Simulation summary

NbBiS<sub>2</sub> [#187], element: Bi
functional: r2SCAN
average screening-induced shift of the bismuth 4f7/2 level: -0.19 eV